Simulation summary

Task: estimate the r2SCAN+U+rVV10 shifted to the HSE06 gap result for MnAuBr4 in P-1.
Answer: index of refraction at 589 nm for light polarized 45° from the c-axis 2.51, RI at 589 nm (other vibration direction at 45° to the c-axis) 2.08 and refractive index at 589 nm in a direction 31° from the b axis 2.53